Simulation summary

With MACE-MPA-0 (machine-learned potential), we obtain for hexagonal Lu₃Y₂GaN₆ [P6̄m2, #187] an energy of formation of -1.4 eV/atom. Calculations on orthorhombic Sb₂Se₃ [Fdd2, #43] with DFT-LDA (remark: doubtful: it includes the strain energy of another functional's geometry) yield an energy of formation of -0.1 eV/atom. Measurements on Sb2Se3 (Pnma) find a formation enthalpy of -128.7 kJ/mol (298.15 K). Calculations on tetragonal Ti₃Ni₂Ga [P4/mmm, #123] with HSE yield an energy of formation of -0.4 eV/atom. Calculations on NaMgRhH6 [F-43m] with r²SCAN+SOC yield an energy of formation of -0.4 eV/atom. Calculations on Rh2CdGa3 [Fmmm] with HSE yield an energy of formation of -0.6 eV/atom. With GGA-PBEsol, we obtain for orthorhombic La₃Zn₂Sn₂ [Immm, #71] an energy of formation of -0.6 eV/atom. With r²SCAN+rVV10, we obtain for TaNi2Si3 [P-4m2] an energy of formation of -0.3 eV/atom. With PET-OMat-S (machine-learned potential), we obtain for tetragonal MgScRh [I4mm, #107] an energy of formation of -0.6 eV/atom.